Simulation summary

| Compound | Symmetry | Method | Result | measured |
|---|---|---|---|---|
| Na3PaF7 | Cm, No. 8 | r2SCAN shifted to the HSE06 gap | refractive index at 589 nm in a direction 15° from the a axis 1.43; refractive index (589 nm, 20° from c) 1.44; refractive index for 589 nm light polarised parallel to the b-axis 1.44 | - |
| Cs2Al(NO3)5 | P3121 | r2SCAN shifted to the HSE06 gap | n(E ⊥ c) at 589 nm 1.63; n_c(589 nm) 1.52 | - |
| LaAlH6 | R-3m, No. 166 | r2SCAN shifted to the HSE06 gap | n(E ⊥ c) at 589 nm 2.36; n_c(589 nm) 2.39 | - |
| RbIrH2Cl8 | P-1, No. 2 | r2SCAN+rVV10 shifted to the HSE06 gap | real part of the refractive index at 589 nm with the electric field 17° off the b axis 1.53; refractive index at 589 nm in a direction 27° from the a axis 2.09; index of refraction at 589 nm for light polarized perpendicular to the ab-plane 2.37 | - |
| Tl3AcU2Te6 | C2/m, No. 12 | r2SCAN+rVV10 shifted to the HSE06 gap | refractive index for 589 nm light polarised parallel to the b-axis 2.62; refractive index n_a at 589 nm 2.67; index of refraction at 589 nm for light polarized perpendicular to the ab-plane 3.16 | - |
| Re3HS4 | C2/m, No. 12 | r2SCAN shifted to the HSE06 gap | refractive index for 589 nm light polarised parallel to the b-axis 3.20; refractive index at 589 nm in a direction 6° from the a axis 3.30; refractive index (589 nm, nearly ⊥ ab plane) 3.59 | - |
| C20H24Cd2Cl4N2O4 | P-1 | r2SCAN+rVV10 shifted to the HSE06 gap | refractive index at 589 nm in a direction 22° from the a axis 1.66; refractive index (589 nm, 19° from c) 1.90; real part of the refractive index at 589 nm with the electric field 46° off the b axis 2.05 | - |
| CsUPo2 | P63/mmc, No. 194 | r2SCAN+rVV10 shifted to the HSE06 gap | n(E ⊥ c) at 589 nm 2.33; n_c(589 nm) 2.48 | - |
| Ag3VSe3S | R3m | r2SCAN+rVV10 shifted to the HSE06 gap | n(E ⊥ c) at 589 nm 3.26; n_c(589 nm) 3.25 | - |
| C12H8N2O7S | Cc, No. 9 | r2SCAN+rVV10 shifted to the HSE06 gap | refractive index (589 nm, 17° from c) 1.73; refractive index for 589 nm light polarised parallel to the b-axis 1.92; refractive index at 589 nm in a direction 22° from the a axis 1.96 | - |
| Rb2Hg2SnTe4 | C2/m | r2SCAN+rVV10 shifted to the HSE06 gap | refractive index (589 nm, 10° from c) 3.25; n(589 nm) nearly ⊥ bc 3.71; refractive index for 589 nm light polarised parallel to the b-axis 3.74 | - |
| RbAgRe2O8 | C2/m, No. 12 | r2SCAN shifted to the HSE06 gap | refractive index (589 nm, nearly ⊥ ab plane) 1.89; refractive index at 589 nm in a direction 5° from the a axis 1.97; refractive index for 589 nm light polarised parallel to the b-axis 1.97 | - |
| C12H16CdN2O8 | C2/m | r2SCAN+rVV10 shifted to the HSE06 gap | refractive index for 589 nm light polarised parallel to the b-axis 1.51; n(589 nm) nearly ⊥ bc 1.81; refractive index (589 nm, 4° from c) 1.84 | - |
| LaY2TaO7 | Cmcm, No. 63 | r2SCAN shifted to the HSE06 gap | refractive index n_a at 589 nm 2.06; refractive index for 589 nm light polarised parallel to the b-axis 2.05; n_c(589 nm) 2.01 | - |
| C5H6S4 | C2/c, No. 15 | r2SCAN+rVV10 shifted to the HSE06 gap | refractive index (589 nm, 26° from c) 2.10; refractive index for 589 nm light polarised parallel to the b-axis 2.11; refractive index at 589 nm in a direction 32° from the a axis 2.63 | - |
| 6H-cadmium iodide | P-3m1, No. 164 | r2SCAN shifted to the HSE06 gap with spin–orbit coupling | n(E ⊥ c) at 589 nm 2.36; n_c(589 nm) 2.32 | CdI2 (phase not stated): refractive index = 2.7 (at 600 nm) |